DFT results

At the PET-OMat-S+D3(BJ) (machine-learned potential) level, InGaSe2I2 (Cm, #8) ((010) in-plane biaxial strain of -0.75%) shows a lowest optical phonon frequency at Γ (imaginary shown as negative) of 26.89 cm-1.
At the r²SCAN level, Au3Cd2 (I4/mmm, #139) (lattice parameters set to Au3Ag2 values) shows an average DOS within approximately ±0.2 eV of the Fermi level of 0.272 states/eV per atom.